Formula & Space group & Theory & Average volume per atom [Å^3/atom] \\
\hline
Ti3NbC3H & R3m, #160 & r2SCAN & 10.4 \\